Relaxed structures from a DFT study of interstitial K in MgZn3Se4 (P-43m)

They can include metastable forms and reference structures, such as a clean host or a free molecule. Learned potentials proposed many of the starting structures, and made any amorphous part.

A periodic cell (KMg12Se48Zn36, charge +1), relaxed in r2SCAN:
97
Lattice="5.7376 11.4751 5.7376 5.7376 5.7376 -11.4751 -5.7376 11.4751 -5.7376" pbc="T T T"
Se 1.379 18.672 -15.732
Zn 2.685 17.043 -14.147
Se 4.24 12.949 -12.936
Se 4.258 24.425 -12.922
Se 1.343 15.622 -12.823
Se 4.258 18.681 -12.838
Mg 5.704 11.513 -11.456
Zn 2.871 14.293 -11.41
Mg -0.044 17.216 -11.411
Mg 5.746 17.18 -11.424
Zn 2.831 20.094 -11.41
Mg 5.697 22.981 -11.42
Se 4.275 9.995 -10.027
Se 1.451 12.911 -9.981
Se 7.192 12.946 -9.995
Se -1.501 15.722 -9.983
Se 4.249 15.73 -9.979
Se 1.449 18.667 -9.968
Se 7.204 18.677 -9.988
Se 4.253 21.483 -9.976
Se 7.191 24.429 -9.978
Zn 5.689 8.613 -8.575
Zn 2.925 11.49 -8.634
Zn 8.574 11.508 -8.562
Zn -0.004 14.339 -8.61
Zn 5.728 14.335 -8.593
Zn 2.838 17.183 -8.573
Zn 8.592 17.193 -8.596
Zn 5.72 20.065 -8.593
Zn 2.829 22.933 -8.587
Zn 8.579 22.943 -8.589
Zn 5.649 25.762 -8.607
Se 1.586 9.884 -7.325
Se 4.266 7.166 -7.197
Se 7.194 9.994 -7.192
Se -1.481 12.929 -7.238
Se 4.275 12.935 -7.19
Se 1.442 15.712 -7.174
Se 7.195 15.727 -7.203
Se 4.249 18.664 -7.202
Se 9.987 18.67 -7.207
Se 1.444 21.465 -7.188
Se 7.189 21.472 -7.201
Se 4.222 24.388 -7.177
Mg 0.176 11.278 -5.907
Zn -3.052 14.523 -5.881
Mg 5.726 17.194 -5.75
Zn 2.916 8.572 -5.714
Mg 5.736 11.464 -5.72
Zn 8.579 14.331 -5.726
Zn 2.899 14.351 -5.729
Mg 0.008 17.235 -5.741
Mg 11.431 17.181 -5.748
Zn 2.857 20.071 -5.74
Zn 8.591 20.073 -5.743
Mg 5.723 22.935 -5.732
Se 1.459 7.216 -4.281
Se -1.474 9.95 -4.256
Se 4.271 9.998 -4.253
K -1.423 12.897 -4.295
Se 1.521 12.931 -4.258
Se 7.187 12.937 -4.252
Se 4.271 15.745 -4.252
Se 9.978 15.727 -4.26
Se 7.207 18.647 -4.293
Se 1.464 18.683 -4.258
Se 4.254 21.469 -4.271
Se -1.478 15.826 -4.244
Zn 2.882 5.777 -2.902
Zn 5.725 14.332 -2.853
Zn 8.581 17.192 -2.86
Zn 2.911 17.261 -2.886
Zn 5.721 20.034 -2.929
Zn -0.017 20.071 -2.864
Zn 2.842 22.922 -2.883
Zn 0.005 8.575 -2.841
Zn 5.72 8.594 -2.845
Zn 2.894 11.453 -2.832
Zn 0.169 14.509 -2.671
Se 1.357 4.363 -1.572
Se 4.249 7.201 -1.455
Se 1.457 10.001 -1.459
Se 7.187 15.735 -1.456
Se 4.283 18.698 -1.458
Se 1.455 21.47 -1.462
Se 4.265 12.938 -1.444
Se 1.57 15.854 -1.35
Zn 2.852 8.601 0.011
Mg 5.723 11.454 0.016
Zn 8.574 14.336 0.011
Mg 5.733 17.211 0.002
Zn 2.841 20.06 0
Zn 2.902 14.319 0.058
Se 4.252 9.991 1.479
Se 7.186 12.93 1.477
Se 4.26 15.766 1.483
Zn 5.68 14.305 2.836

A periodic cell (KMg12Se48Zn36, charge -1), relaxed in r2SCAN:
97
Lattice="5.7376 11.4751 5.7376 5.7376 5.7376 -11.4751 -5.7376 11.4751 -5.7376" pbc="T T T"
Zn 2.85 17.212 -14.322
Se 1.445 15.758 -12.926
Se 4.258 24.411 -12.945
Zn 2.954 20.162 -11.589
Zn 2.862 14.339 -11.502
Mg 5.714 17.209 -11.464
Mg -0.061 17.153 -11.389
Se 1.437 18.877 -10.211
Se 4.381 9.897 -10.13
Se 1.514 12.875 -10.11
Se -1.485 15.646 -10.007
Se 4.255 15.739 -9.986
Se 4.296 21.48 -10.008
Se 7.191 24.431 -9.999
Zn 2.909 11.32 -8.855
Zn 2.786 17.463 -8.831
Zn 5.845 14.272 -8.706
Zn 2.899 5.754 -8.572
Zn -0.013 8.647 -8.569
Zn 5.779 8.561 -8.607
Zn 8.581 17.166 -8.609
Zn 5.748 20.056 -8.616
Zn 2.874 22.936 -8.607
Zn 5.716 25.812 -8.581
Zn 0.659 13.888 -7.945
Se 0.942 16.291 -7.814
Se 4.534 12.589 -7.435
Se 7.274 10.011 -7.292
Se 4.308 7.214 -7.186
Se 1.5 10.034 -7.186
Se -1.565 12.92 -7.216
Se 7.143 15.734 -7.176
Se 4.295 18.639 -7.205
Se 1.479 21.448 -7.21
Se 7.203 21.471 -7.236
Se 4.236 24.414 -7.211
K 3.552 15.383 -6.739
Zn 2.185 12.805 -6.534
Zn -2.89 14.349 -5.772
Mg -0.037 17.287 -5.782
Zn 8.648 20.076 -5.825
Mg 5.71 22.938 -5.77
Zn 2.866 2.928 -5.718
Mg 0.005 5.749 -5.742
Zn 2.876 8.592 -5.739
Zn -2.897 8.659 -5.693
Mg 5.847 11.361 -5.695
Mg -0.097 11.52 -5.704
Zn 8.589 14.329 -5.73
Mg 11.467 17.205 -5.74
Zn 2.876 20.045 -5.738
Mg 5.856 17.318 -5.573
Se 1.466 7.22 -4.279
Se 4.257 10.011 -4.257
Se -4.256 12.921 -4.283
Se -1.422 15.72 -4.318
Se 9.993 15.743 -4.269
Se 1.483 18.657 -4.255
Se 4.258 21.474 -4.273
Se -1.488 10.008 -4.227
Se 7.201 12.937 -4.246
Se 7.306 18.802 -4.21
Se 1.5 12.836 -4.133
Se 4.445 15.915 -4.025
Zn 2.924 5.686 -2.982
Zn 0.005 8.594 -2.886
Zn 5.718 8.596 -2.873
Zn 0.044 14.343 -2.887
Zn -2.811 17.2 -2.932
Zn 0.001 20.057 -2.872
Zn 2.827 22.952 -2.884
Zn 2.887 11.427 -2.775
Zn 5.773 14.355 -2.796
Zn 2.922 17.267 -2.782
Se 1.474 4.276 -1.52
Se -1.47 7.205 -1.496
Se 4.193 7.261 -1.505
Se -1.44 12.942 -1.492
Se 1.481 15.753 -1.457
Se 7.233 15.77 -1.452
Se 1.438 21.469 -1.474
Se 1.417 9.997 -1.441
Se 4.303 12.919 -1.431
Se 4.272 18.769 -1.386
Mg 0.024 5.741 -0.069
Zn 2.86 8.64 -0.05
Mg 5.747 11.429 0.015
Zn 2.877 14.329 -0.011
Mg 0.01 17.218 0.001
Se 1.535 7.176 1.387
Se 7.186 12.929 1.437
Se 4.253 9.979 1.475
Se 1.473 12.919 1.461
Se 4.268 15.741 1.455
Zn 5.75 14.33 2.843
Zn 2.865 17.211 2.844
Se 4.269 12.899 4.22

A periodic cell (KMg12Se48Zn36, atomic moments summing to 0.6 μB), relaxed in r2SCAN:
97
Lattice="5.7376 11.4751 5.7376 5.7376 5.7376 -11.4751 -5.7376 11.4751 -5.7376" pbc="T T T"
Zn 2.846 11.526 -14.321
K 2.215 16.482 -14.189
Se 4.237 13.026 -12.95
Se 4.257 24.437 -12.921
Se 0.777 15.064 -12.224
Zn 2.853 20.103 -11.488
Mg -0.026 11.524 -11.433
Mg 5.656 11.559 -11.434
Mg 5.726 22.994 -11.43
Zn 2.829 14.212 -11.302
Mg -0.166 17.18 -11.314
Se 4.244 10.024 -10.006
Se 7.191 12.973 -9.996
Se 4.258 15.745 -10.014
Se 1.453 18.669 -10.031
Se 7.169 18.697 -10.01
Se 4.232 21.496 -10.007
Se 7.184 24.494 -9.961
Se -1.634 15.731 -9.858
Se 1.481 12.79 -9.816
Zn 2.864 5.739 -8.597
Zn -0.007 8.62 -8.597
Zn 5.72 8.661 -8.616
Zn 8.59 11.517 -8.593
Zn 0.002 14.346 -8.642
Zn 5.745 14.378 -8.589
Zn 2.859 17.221 -8.618
Zn 8.564 17.23 -8.609
Zn 5.713 20.116 -8.603
Zn 2.715 22.842 -8.615
Zn 2.913 11.396 -8.492
Zn 5.517 25.619 -8.498
Se -1.497 12.968 -7.255
Se 4.309 7.189 -7.216
Se 1.496 9.951 -7.176
Se 7.195 10.031 -7.209
Se 4.302 12.952 -7.195
Se 1.472 15.747 -7.218
Se 7.202 15.762 -7.179
Se 4.255 18.695 -7.213
Se 9.938 18.703 -7.205
Se 1.373 21.4 -7.183
Se 7.167 21.53 -7.196
Se 4.031 24.238 -7.156
Zn -2.885 14.498 -5.902
Mg 0.089 11.56 -5.807
Zn 2.917 14.377 -5.757
Mg 0.009 17.225 -5.758
Zn 2.884 8.561 -5.728
Mg 5.73 11.474 -5.722
Zn 8.615 14.369 -5.707
Mg 5.732 17.245 -5.732
Zn 2.852 20.071 -5.726
Zn 8.562 20.118 -5.735
Se -1.279 9.937 -4.469
Se -4.342 13.13 -4.429
Se 1.472 7.182 -4.286
Se 4.266 9.986 -4.269
Se 1.548 12.987 -4.27
Se 7.185 12.953 -4.273
Se -1.479 15.794 -4.269
Se 4.281 15.765 -4.269
Se 1.443 18.686 -4.262
Se 7.204 18.697 -4.258
Se 4.246 21.476 -4.256
Se 10.042 15.743 -4.224
Zn -1.835 12.776 -3.983
Zn 5.685 8.542 -2.879
Zn 0.033 8.61 -2.923
Zn 2.892 11.479 -2.863
Zn 5.727 14.344 -2.861
Zn 0.089 14.41 -2.851
Zn 2.866 17.224 -2.894
Zn -0.023 20.091 -2.862
Zn 2.839 22.944 -2.873
Zn 2.764 5.762 -2.801
Se 1.327 4.357 -1.462
Se 1.469 10.012 -1.485
Se -1.454 13.002 -1.466
Se 7.203 15.741 -1.465
Se 4.267 18.655 -1.499
Se 1.449 21.476 -1.456
Se 4.222 7.193 -1.445
Se 4.261 12.96 -1.449
Se 1.48 15.806 -1.434
Zn 2.852 8.624 0.008
Mg -0.008 11.474 -0.024
Mg 5.706 11.463 0.012
Zn 2.853 14.358 0.018
Mg 5.723 17.205 -0.008
Zn 2.904 20.072 -0.045
Zn 8.544 14.325 0.052
Se 4.235 10.014 1.488
Se 7.13 12.931 1.512
Se 4.23 15.777 1.484
Zn 5.669 14.363 2.883
Mg 5.698 11.503 5.694

A periodic cell (KMg6Se24Zn18, charge -1), relaxed in r2SCAN:
49
Lattice="-5.7376 -5.7376 5.7376 -5.7376 5.7376 5.7376 -5.7376 0 -11.4751" pbc="T T T"
Se -7.282 1.396 -7.41
Mg -5.56 0.135 -5.935
Zn -8.622 2.746 -5.909
Zn -8.507 -2.783 -5.815
Se -9.91 -4.155 -4.406
Se -7.104 -1.337 -4.379
Se -9.994 1.433 -4.354
Se -12.879 4.235 -4.318
Zn -11.506 -2.863 -2.975
Zn -8.549 0.001 -2.969
Zn -5.627 2.708 -2.99
Zn -5.669 -2.71 -2.943
Zn -11.56 2.668 -2.934
Zn -2.677 -0.05 -2.824
Zn -9.636 -4.421 -1.861
Se -9.939 -1.406 -1.571
Se -4.159 -1.418 -1.482
Se -13.037 1.346 -1.502
Se -7.195 1.455 -1.508
Se -6.927 -3.937 -1.303
Se -10.364 3.752 -1.205
Mg -5.763 -0.051 -0.059
Mg -11.43 0.009 -0.082
Mg -17.111 0.016 0.032
Zn -8.638 -2.831 0.06
Zn -8.716 2.609 0.092
Se -12.639 -1.846 1.044
Se -4.297 1.434 1.374
Se -7.197 4.217 1.359
Se -7.22 -1.416 1.53
Se -9.832 -4.381 1.567
Se -10.06 1.332 1.615
Zn -2.891 -0.058 2.722
Zn -5.752 2.823 2.778
Zn -5.716 -2.838 2.856
Zn -8.619 -0.053 2.987
K -13.516 -0.97 3.635
Se -4.241 -1.442 4.206
Se -4.335 4.207 4.215
Se -7.112 -4.252 4.296
Se -10.086 -1.498 4.293
Se -7.192 1.465 4.255
Zn -8.626 -2.893 5.691
Mg -5.721 -0.025 5.688
Zn -8.559 2.884 5.707
Mg -11.378 0.118 5.828
Se -7.244 -1.457 7.131
Se -9.917 1.52 7.254
Zn -8.65 -0.099 8.607

A periodic cell (KMg6Se24Zn18, atomic moments summing to 0.6 μB), relaxed in r2SCAN:
49
Lattice="-5.7376 -5.7376 5.7376 -5.7376 5.7376 5.7376 -5.7376 0 -11.4751" pbc="T T T"
Se -7.08 1.202 -7.347
Zn -8.611 -2.915 -5.807
Mg -5.718 -0.077 -5.653
Zn -7.653 1.867 -4.669
Se -9.971 -4.35 -4.352
Se -7.288 -1.542 -4.265
Se -10.064 1.434 -4.26
Zn -11.423 -3.022 -2.966
Zn -2.828 0.02 -2.902
Zn -11.541 2.827 -2.898
Zn -5.801 -2.867 -2.846
Zn -8.733 -0.102 -2.843
Zn -5.658 2.792 -2.726
Se -4.301 -1.404 -1.551
Se -13.002 1.39 -1.524
Se -7.267 1.388 -1.455
Se -10.088 4.209 -1.49
Se -7.289 -4.222 -1.447
Se -10.141 -1.52 -1.426
K -13.648 -1.784 -1.096
Zn -8.676 2.838 -0.079
Zn -8.654 -2.838 0.027
Mg -5.746 -0.021 0.01
Mg -0.12 0.049 -0.035
Mg -11.431 0.096 0.113
Se -7.334 4.251 1.337
Se -9.987 -4.265 1.487
Se -7.271 -1.428 1.468
Se -4.285 1.447 1.465
Se -9.995 1.523 1.532
Se -12.802 -1.387 1.733
Zn -5.867 2.832 2.718
Zn -2.906 -0.096 2.809
Zn -5.819 -2.838 2.86
Zn -8.645 -0.014 2.905
Zn -14.404 -0.01 2.952
Se -7.208 1.454 4.237
Se -7.305 -4.172 4.275
Se -4.302 -1.503 4.252
Se -10.026 -1.434 4.348
Zn -8.601 2.946 5.57
Mg -11.564 0.028 5.731
Mg -5.75 -0.022 5.716
Zn -8.651 -2.828 5.783
Se -10.119 1.683 7.001
Se -7.233 4.217 7.137
Se -7.231 -1.456 7.231
Zn -8.821 0.19 8.321
Se -10.514 -1.082 9.534

A periodic cell (KMg6Se24Zn18, atomic moments summing to 0.6 μB), relaxed in r2SCAN:
49
Lattice="-5.7376 -5.7376 5.7376 -5.7376 5.7376 5.7376 -5.7376 0 -11.4751" pbc="T T T"
Se -7.239 -1.462 -9.941
Zn -8.605 -0.001 -8.565
Se -7.195 1.444 -7.171
Se -10.27 3.875 -6.815
Zn -8.653 -2.827 -5.714
Mg -5.723 -0.008 -5.725
Mg -11.443 0.086 -5.704
Mg -11.484 5.693 -5.679
Zn -8.565 2.74 -5.594
Se -12.704 -1.65 -4.386
Se -9.97 -4.323 -4.282
Se -7.213 -1.455 -4.269
Se -9.947 1.387 -4.105
Zn -13.417 1.052 -3.777
Zn -2.838 -0.024 -2.971
Zn -5.729 -2.842 -2.909
Zn -11.411 -2.979 -2.837
Zn -8.572 -0.085 -2.768
Zn -5.734 2.815 -2.81
Zn -11.429 2.872 -2.801
Se -7.279 -4.194 -1.555
Se -4.274 -1.389 -1.553
Se -10.034 -1.508 -1.432
Se -7.198 1.435 -1.415
Se -12.974 1.521 -1.401
Se -9.958 4.284 -1.439
Zn -8.623 -2.857 0.02
Mg -11.527 -0.023 -0.022
Mg -5.716 -0.013 0.032
Zn -8.592 2.847 0.017
Se -10.051 1.458 1.446
Se -9.997 -4.263 1.472
Se -12.9 -1.518 1.512
Se -7.25 -1.444 1.477
Se -4.249 1.457 1.49
Se -7.145 4.22 1.462
Zn -8.75 -0.084 2.833
Zn -14.328 -0.045 2.83
Zn -5.756 -2.78 2.889
Zn -5.88 2.622 3.046
Se -7.117 -4.376 4.17
Se -10.018 -1.535 4.35
Se -4.289 -1.419 4.289
Se -7.401 1.324 4.294
Mg -11.602 0.096 5.59
Zn -8.605 3.009 5.642
Zn -8.424 -3.028 5.658
Se -10.147 1.716 7.028
K -9.757 -1.129 7.703

A periodic cell (KMg6Se24Zn18, charge +1), relaxed in HSE06:
49
Lattice="-5.7376 -5.7376 5.7376 -5.7376 5.7376 5.7376 -5.7376 0 -11.4751" pbc="T T T"
Se -7.211 -1.447 -9.975
Se -7.235 1.492 -7.201
Zn -8.802 -2.698 -5.898
Mg -5.763 0.072 -5.72
Zn -8.641 2.871 -5.739
Se -10.094 -4.281 -4.276
Se -7.207 -1.395 -4.266
Se -10.022 1.487 -4.26
Zn -11.551 -2.88 -2.9
Zn -8.593 0.061 -2.88
Zn -2.84 0.055 -2.875
Zn -11.521 2.84 -2.886
Zn -5.733 2.868 -2.845
Zn -5.565 -2.706 -2.675
Se -9.897 -1.587 -1.595
Se -12.979 1.448 -1.503
Se -7.214 1.492 -1.456
Se -7.194 -4.281 -1.386
Se -4.176 -1.342 -1.342
Se -10.123 4.161 -1.338
Mg -11.301 -0.189 -0.172
Zn -8.59 -2.879 0.049
Mg -0.05 -0.012 -0.025
Mg -5.771 0.06 0.05
Zn -8.567 2.85 0.061
K -12.906 1.426 1.429
Se -10.012 -4.25 1.486
Se -12.95 -1.507 1.473
Se -7.227 -1.44 1.474
Se -9.974 1.453 1.5
Se -4.287 1.521 1.475
Se -7.213 4.283 1.501
Zn -5.783 -2.872 2.839
Zn -2.871 0.065 2.832
Zn -8.599 -0.012 2.92
Zn -5.753 2.88 2.898
Zn -14.53 -0.17 3.049
Se -4.389 -1.338 4.173
Se -7.211 -4.232 4.278
Se -10.024 -1.459 4.282
Se -7.234 1.499 4.287
Se -4.29 4.277 4.285
Zn -8.626 -2.852 5.734
Mg -11.457 -0.018 5.786
Mg -5.791 0.054 5.771
Zn -8.587 2.862 5.803
Se -7.235 -1.451 7.199
Se -10.02 1.483 7.227
Zn -8.651 -0.023 8.596

A periodic cell (KMg6Se24Zn18, net moment 1 μB), relaxed in HSE06 with forces of up to 0.12 eV/Å left:
49
Lattice="-5.7376 -5.7376 5.7376 -5.7376 5.7376 5.7376 -5.7376 0 -11.4751" pbc="T T T"
Se -7.105 1.397 -7.303
Zn -8.623 -2.724 -5.983
Zn -8.462 2.85 -5.853
Mg -5.824 -0.071 -5.657
Mg -11.412 0.028 -5.729
Se -10.1 -4.049 -4.478
Se -9.961 1.542 -4.312
Se -12.86 4.282 -4.345
Se -7.319 -1.465 -4.184
Zn -2.813 0 -2.957
Zn -11.482 -2.761 -2.89
Zn -11.648 2.672 -2.913
Zn -8.656 0.065 -2.84
K -9.283 4.995 -2.801
Se -13.179 1.326 -1.614
Se -7.237 -4.2 -1.49
Se -10.058 -1.365 -1.468
Se -4.198 -1.387 -1.472
Se -7.193 1.522 -1.507
Se -10.688 3.494 -0.809
Mg -5.751 0.032 -0.058
Mg -11.438 0.261 -0.058
Zn -8.652 -2.788 -0.047
Zn -8.582 2.731 0.128
Se -12.715 -1.523 1.226
Se -9.964 -4.328 1.367
Se -7.187 -1.453 1.413
Se -4.257 1.46 1.397
Se -7.157 4.259 1.407
Se -9.9 1.345 1.667
Zn -13.35 1.394 1.758
Zn -11.427 -2.901 2.745
Zn -2.81 0.023 2.739
Zn -5.716 -2.867 2.763
Zn -5.74 2.814 2.82
Zn -11.348 2.912 2.913
Zn -8.525 -0.129 2.979
Se -4.301 -1.349 4.108
Se -7.175 -4.26 4.176
Se -4.278 4.19 4.223
Se -10.018 -1.558 4.26
Se -7.155 1.439 4.278
Mg -11.496 -0.012 5.608
Zn -8.575 -2.913 5.685
Zn -8.56 2.874 5.684
Se -7.217 -1.454 7.117
Se -10.047 1.468 7.062
Zn -8.769 -0.107 8.441
Mg -11.44 0.025 11.341

A periodic cell (KMg6Se24Zn18, charge -1), relaxed in HSE06:
49
Lattice="-5.7376 -5.7376 5.7376 -5.7376 5.7376 5.7376 -5.7376 0 -11.4751" pbc="T T T"
Mg -5.758 0.031 -11.419
Se -7.253 -1.389 -9.952
Se -7.266 1.452 -7.222
Se -10.046 -1.375 -7.056
Zn -8.598 2.988 -5.937
Zn -8.631 -2.798 -5.697
Mg -5.84 0.041 -5.686
Mg -11.568 0.041 -5.588
Se -10.057 1.75 -4.434
Se -9.925 -4.326 -4.316
Se -12.971 -1.485 -4.238
Se -7.223 -1.451 -4.176
Se -4.241 1.288 -4.089
Zn -8.694 0.29 -3.091
Zn -11.506 2.935 -2.839
Zn -2.865 -0.092 -2.696
Zn -10.796 -3.304 -2.179
Se -10.55 -0.884 -2.098
Se -7.178 1.451 -1.468
Se -13.01 1.597 -1.455
Se -9.96 4.318 -1.442
Se -4.376 -1.48 -1.335
K -7.963 -1.811 -0.936
Zn -9.271 -4.413 -0.749
Mg -11.49 0.125 -0.062
Zn -8.558 2.884 -0.018
Mg -5.67 0.141 0.196
Se -12.797 -1.566 1.305
Se -9.921 1.453 1.438
Se -4.224 1.602 1.544
Se -7.221 4.266 1.523
Se -7.045 -1.273 1.756
Zn -14.234 -0.154 2.631
Zn -11.362 2.828 2.807
Zn -11.424 -2.9 2.852
Zn -2.955 0.02 2.925
Zn -5.744 2.907 2.95
Zn -5.738 -2.82 3.039
Zn -8.564 0.07 3.015
Se -12.662 1.125 4.092
Se -10.017 -1.484 4.262
Se -7.227 -4.273 4.354
Se -7.222 1.584 4.396
Zn -8.574 -2.755 5.753
Mg -11.369 -0.083 5.865
Zn -8.655 2.914 5.854
Se -10.07 1.542 7.292
Zn -8.551 0.048 8.525
Se -10.038 -1.314 9.965

A periodic cell (KMg6Se24Zn18, charge +1), relaxed in DD-RSH-CAM with forces of up to 0.11 eV/Å left:
49
Lattice="-5.7376 -5.7376 5.7376 -5.7376 5.7376 5.7376 -5.7376 0 -11.4751" pbc="T T T"
Se -7.202 -1.436 -9.981
Se -7.218 1.482 -7.192
Zn -8.805 -2.691 -5.905
Mg -5.768 0.062 -5.714
Zn -8.642 2.867 -5.742
Se -10.078 -4.295 -4.288
Se -7.202 -1.409 -4.273
Se -10.033 1.476 -4.265
Zn -11.54 -2.884 -2.907
Zn -8.593 0.055 -2.883
Zn -2.837 0.06 -2.875
Zn -11.522 2.845 -2.884
Zn -5.732 2.866 -2.841
Zn -5.563 -2.699 -2.672
Se -9.914 -1.573 -1.579
Se -12.971 1.44 -1.487
Se -7.185 -4.296 -1.398
Se -7.208 1.478 -1.447
Se -4.183 -1.328 -1.334
Se -10.133 4.168 -1.326
Mg -11.314 -0.182 -0.159
Zn -8.588 -2.886 0.041
Mg -0.044 -0.012 -0.021
Mg -5.769 0.059 0.054
Zn -8.566 2.851 0.062
K -12.914 1.435 1.438
Se -10.024 -4.261 1.474
Se -12.949 -1.504 1.471
Se -7.225 -1.435 1.457
Se -9.983 1.444 1.492
Se -4.294 1.518 1.467
Se -7.206 4.291 1.493
Zn -5.785 -2.866 2.834
Zn -2.87 0.068 2.832
Zn -8.594 -0.009 2.919
Zn -5.752 2.883 2.9
Zn -14.531 -0.175 3.052
Se -4.4 -1.326 4.178
Se -7.196 -4.239 4.287
Se -10.031 -1.449 4.286
Se -7.226 1.494 4.298
Se -4.295 4.285 4.293
Zn -8.624 -2.848 5.732
Mg -11.46 -0.021 5.781
Mg -5.793 0.052 5.771
Zn -8.588 2.868 5.803
Se -7.224 -1.444 7.195
Se -10.032 1.474 7.213
Zn -8.653 -0.018 8.595

A periodic cell (KMg6Se24Zn18, net moment 1 μB), relaxed in DD-RSH-CAM:
49
Lattice="-5.7376 -5.7376 5.7376 -5.7376 5.7376 5.7376 -5.7376 0 -11.4751" pbc="T T T"
Se -7.094 1.385 -7.296
Zn -8.626 -2.719 -5.989
Zn -8.457 2.85 -5.853
Mg -5.827 -0.077 -5.652
Mg -11.412 0.032 -5.727
Se -10.096 -4.063 -4.478
Se -12.846 4.292 -4.351
Se -9.964 1.546 -4.319
Se -7.321 -1.471 -4.18
Zn -2.813 0.004 -2.96
Zn -11.478 -2.766 -2.89
Zn -11.654 2.668 -2.913
Zn -8.655 0.073 -2.841
K -9.287 5 -2.799
Se -13.18 1.312 -1.606
Se -7.243 -4.22 -1.495
Se -10.059 -1.359 -1.467
Se -4.199 -1.375 -1.46
Se -7.186 1.523 -1.502
Se -10.684 3.509 -0.816
Zn -8.652 -2.793 -0.052
Mg -5.753 0.035 -0.059
Mg -11.433 0.255 -0.061
Zn -8.581 2.731 0.132
Se -12.727 -1.501 1.235
Se -9.972 -4.335 1.358
Se -7.181 -1.45 1.402
Se -4.264 1.456 1.391
Se -7.149 4.268 1.399
Se -9.907 1.337 1.667
Zn -13.348 1.383 1.754
Zn -11.43 -2.897 2.741
Zn -2.808 0.026 2.737
Zn -5.716 -2.868 2.762
Zn -5.742 2.815 2.82
Zn -11.344 2.915 2.922
Zn -8.521 -0.133 2.982
Se -4.313 -1.335 4.111
Se -7.168 -4.267 4.181
Se -4.285 4.192 4.234
Se -10.028 -1.554 4.268
Se -7.15 1.435 4.284
Mg -11.499 -0.01 5.603
Zn -8.573 -2.914 5.685
Zn -8.557 2.877 5.688
Se -7.206 -1.45 7.111
Se -10.054 1.462 7.053
Zn -8.774 -0.112 8.436
Mg -11.434 0.027 11.343

A periodic cell (KMg6Se24Zn18, charge -1), relaxed in DD-RSH-CAM with forces of up to 0.13 eV/Å left:
49
Lattice="-5.7376 -5.7376 5.7376 -5.7376 5.7376 5.7376 -5.7376 0 -11.4751" pbc="T T T"
Mg -5.762 0.027 -11.419
Se -7.252 -1.386 -9.956
Se -7.264 1.433 -7.213
Se -10.065 -1.362 -7.059
Zn -8.592 3 -5.952
Zn -8.655 -2.79 -5.689
Mg -5.842 0.031 -5.684
Mg -11.567 0.046 -5.581
Se -10.06 1.765 -4.451
Se -9.947 -4.332 -4.32
Se -12.95 -1.497 -4.233
Se -7.226 -1.451 -4.185
Se -4.259 1.269 -4.076
Zn -8.688 0.314 -3.105
Zn -14.267 0.047 -2.938
Zn -11.505 2.937 -2.834
Zn -2.861 -0.105 -2.688
Zn -10.807 -3.293 -2.186
Se -10.527 -0.862 -2.077
Se -7.172 1.455 -1.466
Se -13.011 1.611 -1.437
Se -9.964 4.327 -1.435
Se -4.385 -1.484 -1.322
K -7.943 -1.796 -0.985
Zn -9.248 -4.397 -0.71
Mg -11.491 0.13 -0.061
Zn -8.56 2.88 -0.021
Mg -5.683 0.132 0.193
Se -12.79 -1.563 1.303
Se -9.927 1.448 1.43
Se -4.241 1.593 1.532
Se -7.217 4.268 1.517
Se -7.056 -1.292 1.737
Zn -14.237 -0.145 2.633
Zn -11.356 2.831 2.8
Zn -11.416 -2.887 2.86
Zn -2.964 0.021 2.918
Zn -5.735 -2.83 3.031
Zn -8.57 0.065 3.005
Zn -5.749 2.902 2.953
Se -12.651 1.129 4.097
Se -10.008 -1.478 4.282
Se -7.22 -4.287 4.351
Se -7.225 1.568 4.399
Zn -8.564 -2.772 5.76
Mg -11.37 -0.082 5.865
Zn -8.655 2.905 5.856
Se -10.064 1.521 7.288
Se -10.05 -1.302 9.96

A periodic cell (KMg6Se24Zn18, net moment 1 μB), relaxed in DD-RSH-CAM with forces of up to 0.12 eV/Å left:
49
Lattice="-5.7376 -5.7376 5.7376 -5.7376 5.7376 5.7376 -5.7376 0 -11.4751" pbc="T T T"
Se -7.227 -1.402 -9.925
Se -7.279 1.492 -7.242
Se -9.881 -1.509 -7.038
Mg -5.836 -0.075 -5.826
Zn -8.688 2.897 -5.778
Zn -8.563 -2.954 -5.631
Se -10.066 -4.333 -4.252
Se -7.186 -1.516 -4.253
Se -10.049 1.478 -4.327
Se -4.475 1.237 -4.187
Zn -11.737 -2.828 -3.075
Zn -8.639 -0.007 -2.966
Zn -11.521 2.813 -2.882
Zn -2.953 -0.09 -2.84
Zn -5.831 2.732 -2.84
Se -10.221 -1.413 -1.701
Se -7.253 -4.329 -1.505
Se -12.991 1.431 -1.472
Se -10.041 4.178 -1.478
Se -4.361 -1.487 -1.374
Se -7.293 1.368 -1.408
Zn -9.77 -3.918 -1.338
Mg -11.538 -0.021 -0.047
Mg -0.084 0 -0.011
Zn -8.672 2.809 0.032
Mg -5.651 0.131 0.061
K -8.517 -2.214 0.689
Se -12.915 -1.548 1.407
Se -10.055 1.381 1.475
Se -4.195 1.627 1.455
Se -7.261 4.254 1.452
Se -6.573 -0.802 2.168
Zn -14.314 -0.171 2.815
Zn -2.972 0.022 2.892
Zn -11.484 2.828 2.891
Zn -5.767 2.901 2.866
Zn -5.646 -2.866 3.02
Zn -8.599 0.197 3.086
Se -7.257 -4.282 4.233
Se -10.097 -1.447 4.188
Se -7.24 1.705 4.446
Zn -8.627 -2.786 5.621
Mg -5.728 0.056 5.609
Mg -11.551 -0.037 5.722
Zn -8.69 2.977 5.9
Se -7.285 -1.321 7.039
Se -10.125 1.465 7.197
Zn -8.675 0.026 8.568
Se -10.064 -1.395 10.003
